N12 predicts that BaSr2Au6 (P6/mmm) (remark: doubtful) has a density of states within about 0.2 eV of the Fermi level of 0.275 states/eV per atom.
DFT-PBEsol predicts that the (110) surface of WMnFeAl (F-43m) (10.3 Å film) has a density of states within about 0.2 eV of the Fermi level of 0.718 states/eV per atom, a spin polarisation near the Fermi level of -23.37 % and a largest spin moment on one atom of 2.395 μB.
r²SCAN+D4 gives a Ca$_{2}$Al$_{3}$(100) slab (Fdd2, No. 43) (7.6 Å film) a density of states within about 0.2 eV of the Fermi level of 0.630 states/eV per atom.
DFT-PBEsol predicts that the (001) surface of ScNiAl2 (Cmcm) (13.3 Å film) has a density of states within about 0.2 eV of the Fermi level of 0.572 states/eV per atom.